BeHF [Cmc21] by r²SCAN+rVV10 => magnetic moment per atom 0.00 μB per atom
TlRu(SO4)2 [C2/m] by HSE06 => magnetic moment per atom 0.00 μB per atom
lanthanum zirconate [Fd$\bar{3}$m, #227] by HSE06 => theoretical lowest direct bandgap 5.60 eV
BaCuSc(CN2)3 [P63] by r²SCANh => magnetic moment per atom 0.00 μB per atom